At the WC level, a (110)-oriented surface of PdNi₃ (Pmmm, #47) (6.2 Å film) (remark: doubtful: it includes the strain energy of another functional's geometry) shows a surface formation energy of 2.3 J m⁻².
At the revPBE+D3(BJ) level, a (112̄0)-oriented surface of MgZnSSe (P3m1, #156) (6.0 Å film) (remark: doubtful: it includes the strain energy of another functional's geometry) shows a surface formation energy of 0.6 J m⁻².
At the MACE-MPA-0 (machine-learned potential) level, a (112̄0)-oriented surface of CuGaS₂ (copper gallium sulfide) (P3m1, #156) (7.6 Å film) shows a surface formation energy of 0.3 J m⁻².
According to PBE, the (110) surface of InN (F-43m) (10.6 Å film) (remark: doubtful: it includes the strain energy of another functional's geometry) has a surface formation energy of 1.3 J m⁻².